DFT results

1. Al2Se3 (aluminum selenide) [Cc], Al_Se center, site 4a at 0.15 0.25 0.89: r2SCAN+rVV10 with HSE06 band edges (remark: further charges may be stable) emission FWHM at 300 K for hole capture in charge state -1 0.37 eV
2. C28H16Cu2FeN12 [P-1], Si on N's site, site 2i at 0.12 0.09 0.86: r2SCAN+rVV10 with HSE06 band edges emission FWHM at 300 K for hole capture in charge state -1 0.26 eV
3. Sn(PF6)F [P1], Va_F center, site 1a at 0.54 0.92 0.87: r2SCAN+rVV10 with HSE06 band edges (remark: further charges may be stable) emission FWHM at 300 K for hole capture in charge state -1 0.74 eV
4. zinc-blende InP [F-43m], Ba on In's site: DD-RSH-CAM emission FWHM at 300 K for hole capture in charge state -1 0.33 eV
5. marcasite-type FeSe2 [Pnnm], Fe vacancy: r2SCAN with HSE06 band edges (remark: further charges may be stable) full width at half maximum of the emission band at 300 K for electron capture at charge 0 0.20 eV
6. B4C [Cm], Va_B center, site 2a at 0.69 0 0.81: r2SCAN with HSE06 band edges (remark: further charges may be stable) full width at half maximum of the emission band at 300 K for electron capture at charge 0 0.43 eV
7. TiGeO4 [P21/c], O vacancy, site 4e at 0.35 0.7 0.66: r2SCAN with HSE06 band edges (remark: further charges may be stable) emission FWHM at 300 K for hole capture in charge state 0 0.69 eV
8. orthorhombic-I ZrO2 [Pbca], Nb on Zr's site: r2SCAN with HSE06 band edges emission FWHM at 300 K for hole capture in charge state 0 0.63 eV
9. BaGa2Se4 (barium gallium selenide) [Cccm], Ga_Se center, site 8k at 0.25 0.25 0.16: r2SCAN+rVV10 with HSE06 band edges (remark: further charges may be stable) emission FWHM at 300 K for hole capture in charge state 0 0.39 eV
10. Y6MoO12 (yttrium molybdenum oxide) [R-3], C_O center, site 18f at 0.03 0.22 0.4: hybrid DFT (HSE06) emission FWHM at 300 K for hole capture in charge state +3 0.66 eV
11. Ba3Sc(CO3)F7 [Cmcm], O vacancy, site 8g at 0.1 0.59 0.25: r2SCAN with HSE06 band edges (remark: further charges may be stable) full width at half maximum of the emission band at 300 K for electron capture at charge +1 1.10 eV
12. c-Si, S_Si center: r2SCAN with HSE06 band edges (remark: further charges may be stable) full width at half maximum of the emission band at 300 K for electron capture at charge +2 0.18 eV
13. ordered BeSe0.5S0.5 [I-42d], Va_S center: r2SCAN with HSE06 band edges (remark: further charges may be stable) emission FWHM at 300 K for hole capture in charge state +1 0.54 eV
14. orthorhombic Zr2WO4(PO4)2, Nb_Zr center: r2SCAN with HSE06 band edges (remark: further charges may be stable) emission FWHM at 300 K for hole capture in charge state 0 0.72 eV
15. BaSn(PO4)2 [C2/m], Cl on O's site, site 4i at 0.31 0 0.88: r2SCAN with HSE06 band edges emission FWHM at 300 K for hole capture in charge state -1 0.84 eV
16. wurtzite ZnS [P6_3mc], Cu_Zn center: hybrid DFT (HSE06) (remark: further charges may be stable) full width at half maximum of the emission band at 300 K for electron capture at charge 0 0.28 eV
17. Al2CS [I-42d], Er_Al center: r2SCAN with HSE06 band edges full width at half maximum of the emission band at 300 K for electron capture at charge +1 0.41 eV
18. ordered ZnTe0.8S0.2 [Imm2], Te_Zn center, site 2a at 0 0 0: r2SCAN+rVV10 with HSE06 band edges emission FWHM at 300 K for hole capture in charge state -1 0.43 eV
19. monoclinic CaGa2O4, Va_O center, site 4e at 0.03 0.53 0.82: r2SCAN with HSE06 band edges (remark: further charges may be stable) full width at half maximum of the emission band at 300 K for electron capture at charge +1 0.72 eV
20. ordered In0.25Al0.75P [P-43m], Va_In center: r2SCAN with HSE06 band edges (remark: further charges may be stable) full width at half maximum of the emission band at 300 K for electron capture at charge +3 0.27 eV
21. RuMo2Se4 (ruthenium molybdenum selenide) [P-1], F_Se center, site 2i at 0.28 0.79 0.78: r2SCAN with HSE06 band edges emission FWHM at 300 K for hole capture in charge state 0 0.29 eV
22. CuInSiS4 [I-4], Tm_In center: r2SCAN with HSE06 band edges emission FWHM at 300 K for hole capture in charge state -2 0.40 eV
23. cubic Sc2O3 [Ia-3], Zn_i center: r2SCAN with HSE06 band edges (remark: further charges may be stable) emission FWHM at 300 K for hole capture in charge state 0 0.68 eV
24. Ag$_2$AlGaTe$_4$ [I$\bar{4}$, No. 82], thulium dopant on a silver site, on the 2a site, fractional coordinates 0, 0, 0: r2SCAN+rVV10 with HSE06 band edges (remark: further charges may be stable) emission FWHM at 300 K for hole capture in charge state +1 0.22 eV